GGA-PBEsol gives AlMg2Li3Y3La3 in No. 44 an elastic Debye temperature of 247.4 K.
PET-OMat-S (machine-learned potential) predicts that ScCu2YO4 in P-3m1 has a volume of 14.3 Å³/atom.